Formula & Case & Theory & Remark & Mole fraction at the temperature giving a vapor pressure of 1 Torr \\
\hline
gaseous Ag4(C10H17N2)4 in the saturated vapor over solid Ag4(C10H17N2)4 (C10H17N2 has SMILES CC1(C)CC2CC(C)(C)[N-]C2=N1) & molecular crystal, space group Fddd, 2 formula units per primitive cell, an ordered model of a disordered crystal & rev-vdW-DF2 & this method missed its lab check on differences between like compounds; melting and decomposition are ignored; this method overstates metal-organics' vapor pressures, on average over tenfold; this functional's sublimation energies depend on the pseudopotentials & 1 \\
gaseous Al2(C17H32N3)2(OMe)2(Me)2 in the saturated vapor over solid Al2(C17H32N3)2(OMe)2(Me)2 (C17H32N3 has SMILES CCN(CC)C(=NC1CCCCC1)[N-]C1CCCCC1) & molecular crystal, space group C2/c, 2 formula units per primitive cell & PBE0-D4//rev-vdW-DF2 & the same calculation in rev-vdW-DF2 missed its lab check on differences between like compounds; melting and decomposition are ignored; this method overstates metal-organics' vapor pressures, on average over tenfold & 0.30 \\
gaseous ZnC10H15 in the saturated vapor over solid Zn2(C5Me5)2 & molecular crystal, space group P-1, 2 formula units per primitive cell & rev-vdW-DF2 & this method missed its lab check on differences between like compounds; melting and decomposition are ignored; this method overstates metal-organics' vapor pressures, on average over tenfold; a very soft mode may overstate the entropy and pressure; this functional's sublimation energies depend on the pseudopotentials & 8.9e-12 \\
gaseous Al2(C7H17N2O)2(Me)4 in the saturated vapor over solid Al2(C7H17N2O)2(Me)4 (C7H17N2O has SMILES CN(C)CC([O-])CN(C)C) & molecular crystal, space group P-1, 1 formula unit per primitive cell, hypothetical packing copied from the In analogue, an ordered model of a disordered crystal & rev-vdW-DF2 & this method missed its lab check on differences between like compounds; melting and decomposition are ignored; this method overstates metal-organics' vapor pressures, on average over tenfold; this functional's sublimation energies depend on the pseudopotentials & 0.86 \\
gaseous In2(C4H11OSi)2(CH2SiMe3)4 in the saturated vapor over solid In2(C4H11OSi)2(CH2SiMe3)4 (C4H11OSi has SMILES C[Si](C)(C)C[O-], CH2SiMe3 has SMILES C[Si](C)(C)[CH2-]) & molecular crystal, space group P-1, 2 formula units per primitive cell, hypothetical packing copied from the Ga analogue & r²SCAN-D4//rev-vdW-DF2 & the same calculation in rev-vdW-DF2 missed its lab check on differences between like compounds; melting and decomposition are ignored; this method overstates metal-organics' vapor pressures, on average over tenfold; a very soft mode may overstate the entropy and pressure & 1 \\
gaseous AlC3Cl2H9OSi in the saturated vapor over solid Al2(OSiMe3)2Cl4 & molecular crystal, space group P21/c, 2 formula units per primitive cell & rev-vdW-DF2 & this method missed its lab check on differences between like compounds; melting and decomposition are ignored; this method overstates metal-organics' vapor pressures, on average over tenfold; this functional's sublimation energies depend on the pseudopotentials & 5.8e-12 \\
gaseous Mo2Cl10 in the saturated vapor over solid Mo2Cl10 & molecular crystal, space group P21/c, 4 formula units per primitive cell & r²SCAN-D4//rev-vdW-DF2 & the same calculation in rev-vdW-DF2 missed its lab check on differences between like compounds; melting and decomposition are ignored; the crystal's vibrations may need more k-points; the crystal's electronic state is unsure & 0.00012 \\
gaseous Zr2(C8H13O3)2(OiPr)6 in the saturated vapor over solid Zr2(C8H13O3)2(OiPr)6 (C8H13O3 has SMILES CC([O-])=CC(=O)OC(C)(C)C) & molecular crystal, space group P-1, 2 formula units per primitive cell & r²SCAN+rVV10//rev-vdW-DF2 & the same calculation in rev-vdW-DF2 missed its lab check on differences between like compounds; melting and decomposition are ignored; a very soft mode may overstate the entropy and pressure & 0.43 \\